Simulation summary

Formula	Symmetry	System	Method	Remark	Result
Sc3Cu3GeSi2	P-62m	-	r²SCAN	-	electron phonon coupling lambda 0.12; three lowest branches share of lambda 20 %; superconducting temperature 0.00 K; superconducting temperature anisotropic 0.00 K; Sommerfeld coefficient with phonon enhancement 3.9 mJ/(K² mol of formula units); states of both spins at Fermi level 0.16 per eV per atom
O₅V₂	Pnma, orthorhombic	-	r2SCAN+rVV10	-	vibrational free energy (50 K) 79 meV/atom; vibrational free energy (100 K) 78 meV/atom; vibrational free energy (200 K) 69 meV/atom; vibrational free energy (298 K) 54 meV/atom; vibrational free energy (600 K) -27 meV/atom; vibrational free energy (1000 K) -187 meV/atom
HgS₄Zn₃	P4̄3m, cubic	-	r²SCAN	-	nearest neighbours (Zn–S) 2.35 Å; nearest neighbours (Hg–S) 2.53 Å
monoclinic Cu₂S₃Si	-	electron transport	HSE06 + spin-orbit coupling	-	Seebeck coefficient at 600 K (doping 1e+18 per cm³) -548 μV/K; Seebeck coefficient at 600 K (doping 1e+19 per cm³) -360 μV/K; Seebeck coefficient at 600 K (doping 1e+20 per cm³) -221 μV/K; Seebeck coefficient at 600 K (doping 1e+21 per cm³) -121 μV/K
ScIn2CrO6	R3	at 600 K	r2SCAN+U	-	lattice thermal conductivity (a) 5.5 W/(m K); lattice thermal conductivity (b) 5.5 W/(m K); lattice thermal conductivity (c) 5.5 W/(m K)
MgTe₂Zn	I4̄2d, tetragonal	-	r²SCAN	-	band gap's slope at 300 K -0.65 meV/K; band gap's zero point shift -88 meV; band gap's shift at 300 K -235 meV; band gap's change from 0 to 300 K -147 meV; mean electronic permittivity 6.20
Bi₂MgO₆Ti	R3, rhombohedral	absolute temperature 300 K	r²SCAN	-	lattice thermal conductivity 2.5 W/(m K); isotopically pure lattice thermal conductivity 2.5 W/(m K); lattice thermal conductivity in 100 nm grains 1.9 W/(m K); lattice thermal diffusivity 0.96 mm²/s; isochoric heat capacity 2.64 MJ/(m³ K); heat capacity weighted anharmonic linewidth percent of frequency 5.5
Cr₂Li₂N₈OSr₆	P1̄, triclinic	electron transport	r2SCAN + spin-orbit coupling	-	Seebeck coefficient at 900 K (doping 1e+18 per cm³) -760 μV/K; Seebeck coefficient at 900 K (doping 1e+19 per cm³) -562 μV/K; Seebeck coefficient at 900 K (doping 1e+20 per cm³) -364 μV/K; Seebeck coefficient at 900 K (doping 1e+21 per cm³) -172 μV/K
BaLa2(Te3O8)(TeO3)2	C2/c	-	r²SCAN	-	isochoric specific heat at 298 K 0.345 J/(g K)
Cu2MnGeS4	I-42m	-	r2SCAN and HSE06	signs depend on the cell's orientation	piezoelectric strain coefficient (d14) -3.0 pC/N; piezoelectric strain coefficient (d36) -3.3 pC/N
AlGeTe	R3̄m, rhombohedral	-	r2SCAN+rVV10	-	rms displacement along one axis at 0 K (Al) 0.055 Å; rms displacement along one axis at 0 K (Ge) 0.044 Å; rms displacement along one axis at 0 K (Te) 0.042 Å
O₆Sb₂U	C2/m, monoclinic	absolute temperature 300 K	r2SCAN+rVV10	-	cubic forces at classical thermal displacements percent of harmonic 16; four phonon percent of heat carrying phonons scattering 8; tunnelling percent of conductivity 7
Ba2LaSnS5	Cmc21	-	r2SCAN + spin-orbit coupling	The undoped crystal's own electrons and holes change the coefficient by 10 μV/K or more up to 10²¹ per cm³ at 300 K, up to 10²¹ at 600 K and up to 10²¹ at 900 K, and the second set's often at heavier doping and lower temperature too. Those values, of which some even have their sign reversed, hang on the overlap, and on giving electrons and holes the same relaxation time. r2SCAN can close a real gap. HSE06 gives these bands no gap	undoped Seebeck coefficient (a, 300 K) 2 μV/K; undoped Seebeck coefficient (a, 600 K) 4 μV/K; undoped Seebeck coefficient (a, 900 K) 5 μV/K; undoped Seebeck coefficient (b, 300 K) 4 μV/K; undoped Seebeck coefficient (b, 600 K) 11 μV/K; undoped Seebeck coefficient (b, 900 K) -10 μV/K
Ba₂Fe₃O₈Y	P4/mmm, tetragonal	-	r2SCAN+U	without LO-TO splitting	top optical phonon 684 cm-1
defect chalcopyrite In₂Te₄Zn	-	absolute temperature 300 K	r2SCAN+rVV10	-	median free path (heat carriers) 67 nm; median speed (heat carriers) 1.5 km/s; median lifetime (heat carriers) 42 ps
YCrSeO6	P-31c	-	r2SCAN+U	-	mean on site force constant (Y) 180 N/m; mean on site force constant (Cr) 426 N/m; mean on site force constant (Se) 649 N/m; mean on site force constant (O) 245 N/m
LiO₂	Immm, orthorhombic	-	r²SCAN	-	plasma energy (a) 2.7 eV; plasma energy (b) 4.8 eV; plasma energy (c) 2.2 eV
Na₅O₆Os	C2/m, monoclinic	absolute temperature 300 K	r²SCAN	-	lattice thermal conductivity 2.6 W/(m K); isotopically pure lattice thermal conductivity 2.7 W/(m K); lattice thermal conductivity in 100 nm grains 2.2 W/(m K); lattice thermal diffusivity 0.93 mm²/s; isochoric heat capacity 2.84 MJ/(m³ K); heat capacity weighted anharmonic linewidth percent of frequency 4.0
CuDy₃S₇Si	P6₃, hexagonal	-	r²SCAN	-	vibrational free energy (50 K) 41 meV/atom; vibrational free energy (100 K) 38 meV/atom; vibrational free energy (200 K) 22 meV/atom; vibrational free energy (298 K) -4 meV/atom; vibrational free energy (600 K) -124 meV/atom; vibrational free energy (1000 K) -342 meV/atom
BCuO₂	I4̄2d, tetragonal	-	r²SCAN	-	highest phonon frequency 1062 cm-1; highest longitudinal phonon frequency at gamma 1062 cm-1; mean phonon frequency 497 cm-1; Debye temperature of the mean phonon frequency 954 K; widest phonon gap 0 cm-1; zero point energy 92.5 meV/atom
CrGa₂S₄	P1̄, triclinic	-	r2SCAN+rVV10	without LO-TO splitting	top optical phonon 415 cm-1
CdSeTeZn	I2₁2₁2₁, orthorhombic	holes	HSE06 + spin-orbit coupling	-	Seebeck coefficient at 600 K (doping 1e+18 per cm³) 557 μV/K; Seebeck coefficient at 600 K (doping 1e+19 per cm³) 363 μV/K; Seebeck coefficient at 600 K (doping 1e+20 per cm³) 190 μV/K; Seebeck coefficient at 600 K (doping 1e+21 per cm³) 72 μV/K
MoP2	Cmc21	holes	r2SCAN + spin-orbit coupling	The undoped crystal's own electrons and holes change the coefficient by 10 μV/K or more up to 10²¹ per cm³ at 300 K, up to 10²¹ at 600 K and up to 10²¹ at 900 K, and the second set's often at heavier doping and lower temperature too. Those values, of which some even have their sign reversed, hang on the overlap, and on giving electrons and holes the same relaxation time. r2SCAN can close a real gap. HSE06 gives these bands no gap	Seebeck coefficient at 300 K (doping 1e+18 per cm³) 1 μV/K; Seebeck coefficient at 300 K (doping 1e+19 per cm³) 1 μV/K; Seebeck coefficient at 300 K (doping 1e+20 per cm³) 1 μV/K; Seebeck coefficient at 300 K (doping 1e+21 per cm³) 1 μV/K
cubic AsBaPt	-	holes	HSE06 + spin-orbit coupling	-	highest power factor over relaxation time (300 K) 3.6 ×10¹⁰ W/(m K² s); highest power factor over relaxation time (600 K) 4.1 ×10¹⁰ W/(m K² s); highest power factor over relaxation time (900 K) 1.3 ×10¹⁰ W/(m K² s)